Calculated properties

## Ag3 Cs1 Dy2 Te5 in Cmcm, No. 63
r2SCAN+rVV10 results
energy spacing of the two uppermost valence bands: 0.08 eV

## ZrPtPb in F-43m
r2SCAN shifted to the HSE06 gap results
n$_∞$: 4.09
optical dielectric constant: 16.7
index of refraction at 589 nm: 5.72
photon energy at which the direct absorption coefficient reaches 1 μm⁻¹: 2.05 eV
computed blueshift of the absorption onset from the bandgap: 0.95 eV
photon energy at which the direct absorption coefficient reaches 10 μm⁻¹: 2.20 eV

## tetragonal double perovskite barium yttrium tantalate
r2SCAN results
principal EFG component V$_{zz}$ at the Ta site: 0.25 ×10²¹ V/m²
Ta quadrupolar asymmetry parameter η$_Q$: 0.00
size of the Ta NMR quadrupolar coupling C$_Q$: 19.0 MHz
highest-frequency Ta NQR line: 4.07 MHz

## Ag1 As1 O6 Pt1 in P-31c, No. 163
r2SCAN results
absolute local spin moment on Ag including SOC: 0.41 Bohr magnetons

## RbK4AuP2 in P63/mmc
r2SCAN+rVV10 results
Rb 4p PDOS per atom integrated over occupied states: 6.0
DOS-weighted average of E − E$_{VBM}$ over occupied Rb 4p states: -12.53 eV
K 3p PDOS per atom integrated over occupied states: 6.0
DOS-weighted average of E − E$_{VBM}$ over occupied K 3p states: -14.93 eV
Au 5d PDOS per atom integrated over occupied states: 9.7
DOS-weighted average of E − E$_{VBM}$ over occupied Au 5d states: -4.08 eV

## Mn4 O24 P7 in P-1, No. 2
HSE06 results
maximum absolute site-projected moment within Mn spheres: 3.33 Bohr magnetons

## CrNi6Au in P4/mmm
r2SCAN results
nearest-neighbour Cr–Ni distance: 2.48 Å
smallest nickel–nickel separation d$_{min}$: 2.48 Å
nearest-neighbour Ni–Au distance: 2.54 Å

## Ru5 Sc1 Y4 in P4/mmm, No. 123
r2SCAN results
Drude plasma frequency: 6.36 eV
root mean square (RMS) electron velocity on the Fermi surface: 6.70 ×10⁵ m/s
product of resistivity and mean free path: 8.73 ×10⁻¹⁶ Ω m²
ħω_p,min: 5.83 eV
largest principal plasma frequency: 6.60 eV
resistivity scaling figure of merit ρλ for the best axis: 8.11 ×10⁻¹⁶ Ω m²

## Ba2AgIrO6 in Fm-3m
r2SCAN results
Drude plasma frequency: 2.85 eV
root mean square (RMS) electron velocity on the Fermi surface: 2.70 ×10⁵ m/s
product of resistivity and mean free path: 24.9 ×10⁻¹⁶ Ω m²
degree of spin polarization of the current: -84 %

## Ga1 Rh6 Sc5 in Immm, No. 71
r2SCAN results
density of electronic states at ε$_F$: 0.21 per eV per atom

## Ba2 Ce1 Na1 S4 in P2/m, No. 10
HSE06 results
computed band-gap energy: 2.42 eV

## Cu2 Pt1 Sc3 in P-3m1, No. 164
r2SCAN results
nearest-neighbour Sc–Cu distance: 2.75 Å
nearest-neighbour Sc–Pt distance: 2.80 Å

## FeCo14Ge in P4/mmm
r2SCAN results
μ_Fe: 2.96 Bohr magnetons

## Al4 Rh5 Zr1 in P4/mmm, No. 123
r2SCAN results
bulk modulus B$_0$: 206 GPa

## HgNpGeI6 in P312
r2SCAN+rVV10 results
effective mass of electrons: 18.00 m_0

## Ir1 Ru1 Y4 in C2/c, No. 15
r2SCAN results
C$_{abs}$/V of a small sphere in water (400–700 nm): 14 μm²/μm³
C$_{abs}$/V of a small sphere in water (700–1350 nm): 5.8 μm²/μm³

## In2 Mg1 Sn2 in P4/mbm, No. 127
r2SCAN results
cell volume per atom: 27.1 Å^3/atom

## Bi4 Ca1 La3 in Pm-3m, No. 221
r2SCAN+rVV10 results
cell volume per atom: 35.9 Å^3/atom

## Pd4GaAs in Pnma
r2SCAN results
size of the As NMR quadrupolar coupling C$_Q$: 30.9 MHz
highest-frequency As NQR line: 15.4 MHz

## Ca2 Mg1 in P4/mmm, No. 123
r2SCAN results
Drude plasma frequency: 4.34 eV
root mean square (RMS) electron velocity on the Fermi surface: 5.36 ×10⁵ m/s
product of resistivity and mean free path: 15.0 ×10⁻¹⁶ Ω m²
ħω_p,min: 4.17 eV
largest principal plasma frequency: 4.43 eV
resistivity scaling figure of merit ρλ for the best axis: 14.9 ×10⁻¹⁶ Ω m²

## CdI2-type vanadium(II) chloride in P-3m1, No. 164
r2SCAN+U+rVV10 shifted to the HSE06 gap results
photon energy at which the direct absorption coefficient reaches 1 μm⁻¹: 4.39 eV
computed blueshift of the absorption onset from the bandgap: 0.06 eV
photon energy at which the direct absorption coefficient reaches 10 μm⁻¹: 5.45 eV
direct contribution to the absorption coefficient at 589 nm: 0.00 per μm
ideal solar cell efficiency for a 0.5 μm thick absorber with direct absorption only: 0.0 %

## Sc4HfP5 in Immm
r2SCAN results
density of electronic states at ε$_F$: 0.18 per eV per atom

## Au4 In1 Pd1 Sr1 in I-4m2, No. 119
r2SCAN results
density of electronic states at ε$_F$: 0.44 per eV per atom

## AgNiF3 in Pnma
r2SCAN+U results
principal EFG component V$_{zz}$ at the Ag site: -2.90 ×10²¹ V/m²
Ag quadrupolar asymmetry parameter η$_Q$: 0.64
principal EFG component V$_{zz}$ at the Ni site: -0.135 ×10²¹ V/m²
Ni quadrupolar asymmetry parameter η$_Q$: 0.80
size of the Ni NMR quadrupolar coupling C$_Q$: 0.528 MHz
highest-frequency Ni NQR line: 0.291 MHz